Crystal, Space group, Case, Theory, Remark, Substitutional energy [eV]
InAl5N6, #156, "C substitutional on N (site 6 of 6), 1/24 substitution", DFT (PBEsol), -, 3.56
CdSnO3, #155, "Bi substitutional on Sn, 1/6 substitution", r2SCAN meta-GGA, doubtful: it includes the strain energy of another functional's geometry, 2.52
cubic V3Si, -, "Mn substitutional on vanadium, 1/24 substitution", DFT (PBEsol), -, -0.46
AgNiAl, #107, "Co substitutional on Ni, 1/9 substitution", DFT (PBEsol), doubtful: it includes the strain energy of another functional's geometry, 0.57
ordered PbS0.25Se0.75, #166, "Bi substitutional on Se (site 1 of 2), 1/12 substitution", DFT (PBE), doubtful: it includes the strain energy of another functional's geometry, 2.19
n = 2 Ruddlesden–Popper Sr3Ti2O7, -, "Ca substitutional on Sr (12-fold site), 1/6 substitution", MACE-MPA-0+D3(BJ) (machine-learned potential), -, 0.35
CuCo2S4, #141, "Ag substitutional on Cu, 1/4 substitution", DFT (PBE), doubtful: it includes the strain energy of another functional's geometry, 0.75
costibite CoSbS, -, "Nb substitutional on Sb, 1/8 substitution", r²SCAN+rVV10, doubtful: it includes the strain energy of another functional's geometry, 0.60
orthorhombic CaCl2, #58, "Te substitutional on Cl, 1/16 substitution", PET-OMat-S+D3(BJ) (machine-learned potential), -, 3.91
TiTaCN, R3m, "Bi substituting for Ta, 1 in 7", DFT (PBEsol), -, 7.34
Al2O3, #160, "Zn substitutional on Al (5-fold site), 1/14 substitution", DFT (PBE), -, 5.99
1T-NiTe2, #164, "Pt substitutional on Ni, 1/9 substitution", MACE-MPA-0 (machine-learned potential), -, -0.42
MgCu2-type ZrV2, -, "Nb substitutional on Zr, 1/8 substitution", PET-OMat-S (machine-learned potential), -, -0.19
AlBP2, #156, "Ge substitutional on B (site 3 of 3), 1/9 substitution", r2SCAN meta-GGA, -, 0.26
hexagonal LaCl3, #176, "Br substitutional on Cl, 1/18 substitution", DFT (PBEsol), doubtful: it includes the strain energy of another functional's geometry, 0.40
Sr2PdO3, Immm, "F substituting for O (next to 1 Pd), 1 in 15", r2SCAN meta-GGA, -, -1.18